DFT results

Crystal	Symmetry	System	Method	Remark	Result
hcp Ru(11-20) roughened by 0.5 monolayer of its own atoms on random lattice sites	-	mean of 2 samples, 80 Å² surface cell	r2SCAN + Boltzmann transport	this method missed its lab check	drift-momentum loss fraction 1 − p on electron scattering (specular = 0) 0.809; direction-averaged (ρ − ρ_bulk)·d per surface of a thick film 6.23 μΩ cm nm; surface-scattering contribution to the resistivity–thickness product per surface, thick-film limit, current along [0001] 3.35 μΩ cm nm; surface-scattering contribution to the resistivity–thickness product per surface, thick-film limit, current along [1-100] 9.11 μΩ cm nm
rutile TiO2	P42/mnm	Pt on Ti's site	DFT-HSE06	spin-orbit coupling matters here, and is left out; less sure for a partly filled d or f shell; the host's gap is unsure	(2+/+) thermodynamic transition level above the valence band edge 0.44 eV; (2+/+) thermodynamic transition level below the conduction band edge 2.96 eV; (+/0) thermodynamic transition level above the valence band edge 0.68 eV; (+/0) thermodynamic transition level below the conduction band edge 2.73 eV
w-ZnO containing uncompensated V_O at 2.08% of the O sites	-	stress-free, Zn48O47 cell, single domain	DFT-HSE06	not checked against measurements	elastic constant C11 204 GPa; elastic constant C12 113 GPa; elastic constant C13 97 GPa; elastic constant C33 211 GPa; elastic constant C44 43 GPa
W(cyclo[CCHCHCHCH])Cp adsorbed on W(110)	-	-	rev-vdW-DF2	-	shortest tungsten-tungsten bond from adsorbate to surface 2.61 Å; smallest bond length between C of the adsorbate and W of the surface 2.14 Å; d_max(W-C) within the adsorbate 2.38 Å; r_max(C–C), adsorbate-internal bonds 1.50 Å